When an O atom (neighbours Ga at 1.77 Å (which has 4 O), Ga at 1.79 Å (4 O); 2.46 Å from the defect) at an O vacancy (charge 0; the missing O was bonded to 1 In, 2 Ga and 1 Zn; nearest metals Ga at 1.6 Å, In at 2.1 Å, Ga at 2.2 Å, Zn at 2.5 Å and Ga at 2.9 Å) in a-InGaZnO4 at a low density of 4.75 g/cm³ is calculated with LAK on r²SCAN geometries (remark: such values missed their lab check; a learned potential made the glass), the quadrupole coupling C_Q of ¹⁷O is -5.33 MHz and the field-gradient asymmetry η is 0.34.
When an O atom (bonded to 2 In and 1 Ga at 1.86 to 2.20 Å) in amorphous oxide with a metal composition of In:Ga:Zn = 3:1:1 (quenched, defect-free, sample ID 2) is calculated with HSE06 on r²SCAN geometries (remark: such values missed their lab check; a learned potential made the glass), the quadrupole coupling C_Q of ¹⁷O is 5.29 MHz.
When an O atom (bonded to 1 In and 3 Ga; 2.66 Å from the defect) at an O vacancy holding two H (charge 0; as two H on metals; the missing O was bonded to 1 In and 2 Ga; nearest metals Ga at 1.8 Å, In at 2.1 Å, Ga at 2.9 Å, Ga at 3.0 Å and Ga at 3.3 Å) in amorphous In-Ga oxide (In:Ga = 1:1) is calculated with LAK on r²SCAN geometries (remark: such values missed their lab check; a learned potential made the glass; includes a lasting rearrangement of the glass), the quadrupole coupling C_Q of ¹⁷O is 2.67 MHz.
We ran HSE06 on r²SCAN geometries on an O atom (bonded to 3 In; to 4 In without the defect; 3.14 Å from the defect) at an O vacancy (charge +2; the missing O was bonded to 3 In; nearest metals In at 2.1 Å, In at 2.1 Å, In at 2.3 Å, In at 3.5 Å and In at 3.6 Å) in In2O3 (amorphous) (remark: such values missed their lab check; a learned potential made the glass; includes a lasting rearrangement of the glass) and found that its quadrupole coupling C_Q of ¹⁷O is 3.68 MHz.
We ran LAK on r²SCAN geometries on an O atom (bonded to 2 In and 2 Zn; to 1 In and 2 Zn without the defect; 3.45 Å from the defect) at an O vacancy (charge +2; the missing O was bonded to 1 Ga and 2 Zn; nearest metals Zn at 2.4 Å, Ga at 2.5 Å, Zn at 2.7 Å, Zn at 3.0 Å and Zn at 3.4 Å) in amorphous oxide with a metal composition of In:Ga:Zn = 5:1:3 (remark: such values missed their lab check; a learned potential made the glass; includes a lasting rearrangement of the glass) and found that its quadrupole coupling C_Q of ¹⁷O is -2.37 MHz.
When an O atom (bonded to 2 In, 1 Ga and 1 Zn at 1.85 to 2.47 Å) in amorphous oxide with a metal composition of In:Ga:Zn = 1:1:2 (quenched, defect-free, sample ID 3) is calculated with r²SCAN with semicore states (remark: such values missed their lab check; a learned potential made the glass), the quadrupole coupling C_Q of ¹⁷O is 1.28 MHz.
When an O atom (bonded to 1 In, 1 Ga and 1 Zn; 2.99 Å from the defect) at an O vacancy (charge +2; the missing O was bonded to 1 In, 1 Ga and 2 Zn; nearest metals Zn at 1.9 Å, In at 2.4 Å, Zn at 2.8 Å, Ga at 2.8 Å and Ga at 3.6 Å) in amorphous oxide with a metal composition of In:Ga:Zn = 2:1:1 is calculated with HSE06 on r²SCAN geometries (remark: such values missed their lab check; a learned potential made the glass; includes a lasting rearrangement of the glass), the quadrupole coupling C_Q of ¹⁷O is 5.70 MHz.
When an O atom (bonded to 1 In and 3 Zn; 3.91 Å from the defect) at an O vacancy (charge +2; the missing O was bonded to 2 In and 2 Zn; nearest metals In at 2.2 Å, Zn at 2.3 Å, Zn at 2.4 Å, In at 2.5 Å and In at 3.4 Å) in amorphous oxide with a metal composition of In:Ga:Zn = 4:2:3 is calculated with DFT-r2SCAN (remark: such values missed their lab check; a learned potential made the glass), the quadrupole coupling C_Q of ¹⁷O is -3.30 MHz and the field-gradient asymmetry η is 0.35.
We ran DFT-r2SCAN on an O atom (bonded to 1 Ga and 2 Zn; to 1 Ga and 3 Zn without the defect; 3.01 Å from the defect) at interstitial H (charge -1; as a hydroxyl; nearest metals Zn at 2.5 Å, Zn at 2.6 Å, In at 2.7 Å, Ga at 3.0 Å and Zn at 3.0 Å) in amorphous In-Ga-Zn oxide (In:Ga:Zn = 1:3:6) (remark: such values missed their lab check; a learned potential made the glass; it may ionize in a larger cell; metals trap two of the electrons, and in HSE06 such forms are almost never as stable as charge +1; includes a lasting rearrangement of the glass) and found that its quadrupole coupling C_Q of ¹⁷O is 4.14 MHz and its field-gradient asymmetry η is 0.56.
We ran DFT-r2SCAN on an O atom (bonded to 2 In and 2 Zn; to 3 In and 1 Zn without the defect; 2.24 Å from the defect) at an O vacancy (charge +2; the missing O was bonded to 2 In and 2 Zn; nearest metals Zn at 2.0 Å, Zn at 2.4 Å, In at 2.4 Å, In at 2.7 Å and Zn at 3.0 Å) in amorphous In-Ga-Zn oxide (In:Ga:Zn = 5:1:6) (remark: such values missed their lab check; a learned potential made the glass) and found that its quadrupole coupling C_Q of ¹⁷O is 1.78 MHz and its field-gradient asymmetry η is 0.87.
When an O atom (bonded to 3 Ga at 1.87 to 1.95 Å) in amorphous Ga2O3 (defect-free, quenched sample 4) is calculated with LAK on r²SCAN geometries (remark: such values missed their lab check; a learned potential made the glass), the quadrupole coupling C_Q of ¹⁷O is 5.51 MHz.
When an O atom (bonded to 1 In, 2 Ga and 1 Zn; 3.02 Å from the defect) at interstitial H (charge +1; as a hydroxyl; nearest metals Zn at 2.4 Å, Zn at 2.5 Å, Zn at 2.7 Å, Ga at 3.1 Å and Ga at 3.1 Å) in amorphous oxide with a metal composition of In:Ga:Zn = 1:2:1 is calculated with DFT-r2SCAN (remark: such values missed their lab check; a learned potential made the glass), the quadrupole coupling C_Q of ¹⁷O is -0.55 MHz and the field-gradient asymmetry η is 0.56.
We ran DFT-r2SCAN on an O atom (bonded to 1 In and 3 Zn; 2.74 Å from the defect) at an O vacancy holding two H (charge 0; as two H on metals; the missing O was bonded to 1 In and 2 Zn; nearest metals Zn at 2.2 Å, In at 2.2 Å, Zn at 2.4 Å, In at 2.9 Å and Zn at 3.2 Å) in amorphous oxide with a metal composition of In:Ga:Zn = 2:1:3 (remark: such values missed their lab check; a learned potential made the glass) and found that its quadrupole coupling C_Q of ¹⁷O is -1.25 MHz and its field-gradient asymmetry η is 0.62.
We ran HSE06 on r²SCAN geometries on an O atom (bonded to 2 Ga and 1 Zn; 2.87 Å from the defect) at an O vacancy holding two H (charge +2; as one H on metal and a hydroxyl; the missing O was bonded to 1 In, 1 Ga and 2 Zn; nearest metals Ga at 1.7 Å, Zn at 2.1 Å, Zn at 2.3 Å, In at 2.8 Å and Ga at 3.5 Å) in amorphous oxide with a metal composition of In:Ga:Zn = 1:3:2 (remark: such values missed their lab check; a learned potential made the glass) and found that its quadrupole coupling C_Q of ¹⁷O is 4.27 MHz.